Compound  Space group  System  Functional  Remark  Result
ReVS4  P-6m2  -  PBE+D3(BJ)  -  N(E) within ~0.2 eV of EF 0.896 states/eV per atom
MoSe4Zr  -  atomically thin sheet, in-plane uniaxial ε = +0.5%, ⊥ shortest lattice translation  DFT-PBE  doubtful: the cell may not be fully relaxed  N(E) within ~0.2 eV of EF 0.549 states/eV per atom
HMo  No. 131  -  DFT (LDA)  -  N(E) within ~0.2 eV of EF 0.533 states/eV per atom; average vF 5.161 10⁵ m/s
LiMg2Pt  No. 225  (111)-plane biaxial strain: +1%  DFT (LDA)  -  N(E) within ~0.2 eV of EF 0.353 states/eV per atom; average vF 8.346 10⁵ m/s; strain energy 1.619 meV per atom; half-trace of the in-plane stress tensor (compression negative) 1.834 GPa
rock-salt NSc  -  +0.5% [001] uniaxial strain  TPSS  -  N(E) within ~0.2 eV of EF 0.018 states/eV per atom
B2CuLiSi2  No. 164  -  DFT-PBE  -  N(E) within ~0.2 eV of EF 0.164 states/eV per atom
InSc2  No. 194  -  DFT-PBE  -  N(E) within ~0.2 eV of EF 1.376 states/eV per atom
FeMoSi2  No. 4  -  DFT-PBE  -  N(E) within ~0.2 eV of EF 0.756 states/eV per atom; spin polarization P close to the Fermi level 0.61 %; largest local spin magnetic moment μ_spin 0.644 μ_B